Calculated properties

| Formula | Space group | System | Method | Electronic density of states near the Fermi level (within about 0.4 eV) [states/eV per atom] |
|---|---|---|---|---|
| MoW2Si6 | #69 | Cr on the W site, on 1 of 6 sublattice sites | DFT (PBE) | 0.145 |
| Ag2Ta2S3Te3 | Amm2 | Cd substituting for Ag, 1 in 6 | r2SCAN meta-GGA | 0.168 |
| ReTaSi4 | #2 | - | LAK | 0.174 |
| NbTiCN | #119 | neutral vacant C site (next to 2 Nb and 4 Ti), simulation box of 32 atoms | DFT (PBEsol) | 0.404 |